Simulation summary

According to DFT-HSE06, a near-interfacial As DB backed by one Al and two Ga in the Al2O3/GaAs(001) heterostructure (As-terminated substrate) (1.0 Å into the GaAs from interface 2, the lower As-terminated (001) face of GaAs against Al2O3) (remark: one site in one model; this method failed its lab check on Si and SiC) has an ε(+1/-1) − E_VBM, GaAs of 1.09 eV, an E_CBM(GaAs) − ε(+1/-1) of 0.16 eV, an ε(+1/-1) − E_VBM, a-Al2O3 of 4.73 eV and a separation between the amorphous Al2O3 conduction-band edge and the +1/-1 trap level, E_C − E_t of 0.71 eV. At the HISS level, Ga on As's site near the interface of pseudomorphic Al0.25Ga0.75As on GaAs(001) (4.9 Å into the Al0.25Ga0.75As from interface 1, at a site bonded to 1 Al + 3 Ga) (remark: one site in one model; one charge is only metastable; not converged with the cell's size; the same calculation in HSE06 missed its lab check) shows an ε(+2/+1) − E_VBM, GaAs of -0.11 eV. At the DFT-r2SCAN level, a near-interface Ga dangling bond with three As back-bonds at HfO2/GaAs(110) (0.9 Å into the GaAs from interface 2, the lower (110) face of GaAs against HfO2) (remark: one site in one model; the same calculation in HSE06 failed its lab check on Si and SiC) shows an ε(+1/0) − E_VBM, GaAs of 0.81 eV.